DFT results

With DFT-HSE06, we obtain for trigonal Cd3BeSeTe3 (space group #156) a volume of 30.4 Å³ per atom.
With DFT-PBEsol, we obtain for orthorhombic Mo3RuCN (space group #44) a formation energy of -0.15 eV per atom.
Calculations on monoclinic Hf2N2O (space group #12) ((001)-plane biaxial strain: +1%) with PET-OMat-S+D3(BJ) (machine-learned potential) yield an energy relative to the unstrained cell of 2.867 meV/atom and a mean in-plane stress, positive in tension of 3.907 GPa.
Calculations on tetragonal Ca-Pd-Ag-In compound Ca2Pd3AgIn4 (space group #115) with optB88-vdW (remark: doubtful: it includes the strain energy of another functional's geometry) yield a formation energy of -0.49 eV per atom.
With mBJ, we obtain for rhombohedral NaLiHfTeO6 (space group #146) a median energy of the optical transitions of 11.69 eV.
With DFT-r2SCAN, we obtain for orthorhombic CaN6 (calcium nitride) (space group #70) ((100)-plane biaxial strain: -1.2%) (remark: doubtful) a hole mass (harmonic mean over directions) of 5.144 m_e.
With DFT-r2SCAN, we obtain for SrZrSe3 (space group Pnma) a volume of 26.3 Å³ per atom.
Calculations on cubic Fe-Ir-Pt-Ga compound FeIrPtGa (space group #216) (using the FeIrNiGa cell parameters) with HSE12s yield a density of states within about 0.2 eV of the Fermi level of 0.622 states/eV per atom, a spin polarisation near the Fermi level of -55.47 % and a largest spin moment on one atom of 3.778 μB.
With vdW-DF-cx, we obtain for a freestanding sheet of CdPb5O6 (cadmium lead oxide) a computed band gap of 2.21 eV.
Calculations on tetragonal Au2CdSiS4 (space group #121) with MN15-L yield an electron effective mass of 0.17 electron masses.
With DFT-PBEsol, we obtain for tetragonal Au2Cu2O3 (gold copper oxide) (space group #141) (using the Ag2Cu2O3 cell parameters) (remark: doubtful) a magnetic moment of 0.09 μB per atom.
Calculations on CoTe (space group I4/m) with DFT (LDA) yield a density of states within about 0.2 eV of the Fermi level of 0.880 states/eV per atom.